According to PBEsol, NbNi2 (Immm, no. 71) has a polycrystalline shear wave velocity of 2.707 km s⁻¹ and a Debye temperature derived from elastic moduli of 389.6 K.
According to PET-OMAD-S (machine-learned potential), In4PAs2Sb (I-4, no. 82) has a lowest zone-centre optic mode frequency (negative when imaginary) of 49.16 1/cm, a mean κ_lat (T = 300 K) of 11.33 W/mK, a lattice contribution to the thermal conductivity normal to the c axis at 300 K of 11.76 W/mK, a c-axis lattice thermal conductivity at 300 K of 10.48 W/mK and a lattice thermal conductivity (κxx + κyy + κzz)/3 at 300 K with one isotope per element of 11.36 W/mK.